Computed values

r2SCAN+rVV10 run on As2MgSe6Zr in R3, no. 146 finished: formation energy = -0.69 eV per atom
HSE06 run on RbSbSr in P4/nmm, no. 129 finished: theoretical minimum direct energy gap = 1.92 eV
r2SCAN+U disordered spins run on pyrolusite (manganese dioxide), transition: Néel finished: Néel temperature in the mean-field approximation from disordered local moments = 71 K
r²SCAN run on Ga2HfO3 in P2_1/c, no. 14 finished: atomic volume = 13.7 Å³ per atom
r2SCAN+U+rVV10 run on O5SnV2 in P6_3/mmc, no. 194 (remark: the magnetic order is undecided) finished: maximum magnetic moment on an individual atom = 1.59 Bohr magnetons, μ_0M_s = 0.52 T, modulus of the electron spin polarization P(E_F) = 75 %, min(E_non-FM) − E_FM = 0.0 meV per magnetic atom
r²SCAN run on B3MgN3Se in P-3, no. 147 finished: formation energy = -1.37 eV per atom
r2SCAN+rVV10 run on AgBi2O6Sb in P2_1, no. 4 finished: calculated density = 8.76 g cm⁻³, energy above the lowest-energy combination of other phases = 48 meV/atom, cohesive energy per atom = 4.09 eV per atom
a test of r2SCAN+U's magnetic order (no splitting calculated) run on Mn2NbO6 in P4_2nm, no. 102 finished: average altermagnetic splitting ⟨ΔE⟩ from HSE06 = 0.000 eV
r²SCAN run on BCr8 in Cmcm, no. 63 finished: net magnetic moment μ = 0.00 μB/atom
HSE06 run on GdO3Ru in Pnma, no. 62 finished: average altermagnetic splitting ⟨ΔE⟩ from HSE06 = 0.018 eV
r²SCAN run on IrB in I41md, (102) surface finished: γ_surf = 1.83 J/m2
r2SCAN+rVV10 run on Ni4PSe4Y in P3, no. 143 (remark: the magnetic order is undecided) finished: maximum magnetic moment on an individual atom = 0.97 Bohr magnetons, μ_0M_s = 0.02 T, modulus of the electron spin polarization P(E_F) = 19 %